Computed values

DFT-r2SCAN gives orthorhombic ordered ZrGe₀.₅Si₁.₅ (space group #20) a shear modulus of 99 GPa and a Young's modulus of 238 GPa. DFT-r2SCAN gives anti-K2NiF4-type Sr₄Sb₂O a shear modulus of 31 GPa and a Young's modulus of 75 GPa. r2SCAN+rVV10 predicts that rhombohedral TlSmS₂ (space group #166) has a shear modulus of 28 GPa and a Young's modulus of 72 GPa. r2SCAN+rVV10 predicts that β-tantalum oxynitride (space group #14) has a shear modulus of 144 GPa and a Young's modulus of 372 GPa. DFT-r2SCAN predicts that cubic Sc₁₆Cu₃₂Ga₁₅Si (space group #229) has a shear modulus of 40 GPa and a Young's modulus of 109 GPa. DFT-r2SCAN predicts that monoclinic Ca₂V₃O₈ (space group #12) has a shear modulus of 56 GPa and a Young's modulus of 147 GPa. DFT-r2SCAN predicts that orthorhombic Ag₂S₃ (space group #43) has a shear modulus of 8 GPa and a Young's modulus of 21 GPa. DFT-r2SCAN gives PtAs (space group P-3m1) a shear modulus of 33 GPa and a Young's modulus of 92 GPa. r2SCAN+U predicts that trigonal ErMoF₆ (space group #149) has a shear modulus of 22 GPa and a Young's modulus of 57 GPa. DFT-r2SCAN gives trigonal Sc₃PtZn₂ (space group #164) a shear modulus of 47 GPa and a Young's modulus of 122 GPa. DFT-r2SCAN predicts that orthorhombic Sr₂PdO₃ (space group #71) has a shear modulus of 63 GPa and a Young's modulus of 159 GPa. r2SCAN+rVV10 predicts that orthorhombic LiGe₂N₃ (space group #36) has a shear modulus of 94 GPa and a Young's modulus of 231 GPa.